With r2SCAN meta-GGA, we obtain for ordered ScTe$_{0.5}$S$_{0.5}$ (space group R3m, #160) an electronic density of states near the Fermi level (within about 0.2 eV) of 0.227 states/eV per atom and an average band velocity magnitude at E$_{F}$ of 2.812 10⁵ m/s.
With r2SCAN+rVV10, we obtain for a neutral Ni antisite on the P site (Ni$_{\mathrm{P}}$) in Ni$_{4}$ZrP$_{2}$ (space group P4$_{2}$/mnm, #136) (28-atom cell) an electronic density of states near the Fermi level (within about 0.4 eV) of 0.751 states/eV per atom.
Calculations on InNb$_{4}$C$_{2}$P (space group P$\bar{6}$m2, #187) with r2SCAN meta-GGA yield an electronic density of states near the Fermi level (within about 0.2 eV) of 0.421 states/eV per atom.
Calculations on a (110) slab of PtSnGe (space group F$\bar{4}$3m, #216) (11.0 Å film) with WC (remark: doubtful) yield an electronic density of states near the Fermi level (within about 0.2 eV) of 0.437 states/eV per atom.
Calculations on Pd substituting for Pt (Pd$_{\mathrm{Pt}}$) (site 1 of 2) in Pt$_{3}$Fe (space group P4/mmm, #123) (1 in 24) with PET-OMat-S (machine-learned potential) yield a substitution energy E$_{sub}$ of 0.10 eV.
Calculations on Se5S3 (space group P1) with rev-vdW-DF2 yield a mean atomic volume of 26.6 Å³ per atom.
Calculations on FeCrCu$_{4}$Si$_{2}$Se$_{8}$ (space group Amm2, #38) with r2SCAN meta-GGA yield a magnetic moment of 0.50 μB per atom.
With r2SCAN+rVV10, we obtain for Cu$_{7}$Ni$_{2}$ (space group P$\bar{6}$2m, #189) (remark: doubtful: it includes the strain energy of another functional's geometry) a formation energy from the elements of 0.08 eV atom⁻¹.
With HSE06 hybrid DFT, we obtain for Pt substituting for Ir (Pt$_{\mathrm{Ir}}$) (4-fold site) in CuIr$_{5}$Mg$_{2}$B$_{2}$ (space group P4/mbm, #127) (1 in 20) a substitution energy E$_{sub}$ of -0.14 eV.
With DFT-LDA, we obtain for Ni substituting for Pt (Ni$_{\mathrm{Pt}}$) in PtTe$_{2}$ (space group P$\bar{3}$m1, #164) (1 in 9) (remark: doubtful: it includes the strain energy of another functional's geometry) a substitution energy E$_{sub}$ of 0.54 eV.
Calculations on a (001) slab of Sc$_{3}$GeS$_{2}$ (space group Immm, #71) (22.3 Å film) with DFT (PBEsol) yield a surface energy of 1.21 J m-2.
With SevenNet-0 (machine-learned potential), we obtain for ordered In$_{0.6}$Al$_{0.2}$Ga$_{0.2}$P (space group C222$_{1}$, #20) an isotropic aggregate V$_{P}$ of 4.970 km s⁻¹, an isotropic aggregate V$_{S}$ of 2.638 km s⁻¹ and an elastic Debye temperature θ$_{D}$ of 304.4 K.
With HSE06 hybrid DFT, we obtain for a (010) slab of CuAl$_{2}$ (space group P2$_{1}$/m, #11) (9.7 Å film) a calculated band gap of 0.00 eV. In the lab, bulk CuAl2 (CuAl2 type, I4/mcm) shows a band gap of 0 eV (a metal, no gap).
Calculations on a (001) slab of IrFe$_{2}$ (space group Cmcm, #63) (10.1 Å film) with r2SCAN meta-GGA (remark: not the ground state; doubtful) yield a work function Φ of 4.97 eV.
Calculations on the (11-20) surface of InGa3P3As (space group R3m) (7.9 Å film) with SevenNet-l3i5 (machine-learned potential) yield a surface energy of 0.51 J m-2.
With r2SCAN meta-GGA, we obtain for a (100) slab of CuGe$_{2}$As$_{3}$ (space group Imm2, #44) (4.0 Å film) an electron affinity (EA) of 4.33 eV.
Calculations on a (010) slab of Y$_{5}$S$_{6}$ (space group C2/m, #12) (11.5 Å film) with r2SCAN meta-GGA yield a surface energy of 1.50 J m-2.
Calculations on Pb$_{2}$Ge$_{5}$Se$_{5}$Te$_{2}$ (space group Imm2, #44) with r2SCAN meta-GGA yield a formation energy from the elements of -0.22 eV atom⁻¹.
Calculations on Si substituting for Ga (Si$_{\mathrm{Ga}}$) (site 3 of 4) in Al$_{3}$Ga$_{4}$P$_{2}$As$_{5}$ (space group R3m, #160) (1 in 12) with HSE06 hybrid DFT (remark: doubtful: it includes the strain energy of another functional's geometry) yield a substitution energy E$_{sub}$ of 1.91 eV.
Calculations on the (11-20) surface of NiAuIn2 (space group P-3m1) (4.2 Å film) with AM05 yield an electronic density of states near the Fermi level (within about 0.2 eV) of 0.581 states/eV per atom.
Calculations on a neutral Se vacancy (V$_{\mathrm{Se}}$) in Zn$_{6}$S$_{3}$Se$_{2}$Te (space group C222, #21) (24-atom cell) with r2SCAN meta-GGA yield a calculated largest gap near E$_{F}$ of 2.057 eV and a calculated energy gap between occupied and unoccupied states of 2.057 eV.
Calculations on ordered BaPt$_{2}$As$_{0.75}$P$_{0.25}$ (space group C222, #21) with r2SCAN meta-GGA yield a formation energy from the elements of -0.94 eV atom⁻¹.
With vdW-DF2, we obtain for a (11$\bar{2}$0) slab of InZnPS (space group R3m, #160) (16.0 Å film) an electron affinity (EA) of 4.59 eV.
Calculations on Ta$_{5}$Se$_{4}$ (space group I4/m, #87) with DFT-LDA (remark: doubtful: it includes the strain energy of another functional's geometry) yield a formation energy from the elements of -0.55 eV atom⁻¹.
Calculations on a (010) slab of InAgMg$_{2}$Se$_{4}$ (space group Cm, #8) (6.4 Å film) with HSE06 hybrid DFT yield a VBM depth below vacuum of 5.82 eV.
With r2SCAN-L, we obtain for a neutral Mo antisite on the Ti site (Mo$_{\mathrm{Ti}}$) (site 1 of 2) in ordered TiW$_{0.5}$Mo$_{0.5}$S$_{4}$ (space group Pmm2, #25) (24-atom cell) an electronic density of states near the Fermi level (within about 0.4 eV) of 0.505 states/eV per atom.
Calculations on Nb substituting for Mo (Nb$_{\mathrm{Mo}}$) in γ-MoNa$_{2}$O$_{4}$ (1 in 4) with TASK yield a calculated largest gap near E$_{F}$ of 4.747 eV and a calculated energy gap between occupied and unoccupied states of 0.000 eV. Experimentally, undoped MoNa2O4 (Fd-3m) has an optical gap of 4.57 eV (absorption edge from [F(R)hv]^2 plot, UV-Vis diffuse reflectance).
With r2SCAN meta-GGA, we obtain for a neutral H interstitial in YbP (space group Fm-3m) (32-atom cell) a max. displacement of host atoms of 0.063 Å.
With r2SCAN+D4, we obtain for a (100) slab of CuThPO (space group P4/nmm, #129) (3.9 Å film) a VBM depth below vacuum of 3.86 eV.
Calculations on Pt$_{2}$SnSTe$_{4}$Se (space group Cm, #8) with vdW-DF3-opt1 (remark: doubtful: it includes the strain energy of another functional's geometry) yield a formation energy from the elements of -0.31 eV atom⁻¹.
Calculations on a (10$\bar{1}$0) slab of ScS (space group P6$_{3}$/mmc, #194) (6.1 Å film) with SCAN+rVV10 (remark: doubtful: it includes the strain energy of another functional's geometry) yield a surface energy of 1.07 J m-2.
Calculations on CuCsF$_{3}$ (space group P4/mbm, #127) with SOGGA yield an electronic density of states near the Fermi level (within about 0.2 eV) of 0.231 states/eV per atom, a spin polarization ratio near the Fermi energy of 2.86 % and a largest on-site spin moment of 0.133 Bohr magnetons.